Calculated properties

monoclinic Sr2MnMoO6; r2SCAN+U; bulk modulus B_0: 136 GPa
Zr2Sb3 (R-3); r²SCAN; bulk modulus B_0: 43 GPa
monoclinic HgCrTeO6 (C2/c, #15); r²SCAN; bulk modulus B_0: 67 GPa
monoclinic ZnMoO4 (P2/c, #13); r²SCAN; bulk modulus B_0: 148 GPa
ScTiNi2Sn2 (R3m); r²SCAN; bulk modulus B_0: 118 GPa
rhombohedral CdAlAsSe (R3m, #160); r2SCAN+rVV10; bulk modulus B_0: 65 GPa
rocksalt PrN (Fm-3m, #225); r2SCAN+rVV10; bulk modulus B_0: 146 GPa
GaGeSe (R-3m); r2SCAN+rVV10; bulk modulus B_0: 39 GPa
orthorhombic SrBi2Nb2O9 (Cmc21, #36); r2SCAN+rVV10; bulk modulus B_0: 74 GPa
Y3AlO (Pm-3m); r2SCAN+U; bulk modulus B_0: 89 GPa
monoclinic Mo2SbS2 (P21/m, #11); r²SCAN; bulk modulus B_0: 86 GPa
tetragonal NiIr3 (I4/mmm, #139); r2SCAN+rVV10; bulk modulus B_0: 341 GPa
hexagonal Mg6GaGe2 (P-62m, #189); r2SCAN+rVV10; bulk modulus B_0: 57 GPa
triclinic ScV15O24 (P1, #1); r2SCAN+U; bulk modulus B_0: 217 GPa
cubic Cu3Ru4O12 (Im-3, #204); r²SCAN; bulk modulus B_0: 241 GPa
monoclinic AgIn2AsS2 (Cm, #8); r2SCAN+rVV10; bulk modulus B_0: 60 GPa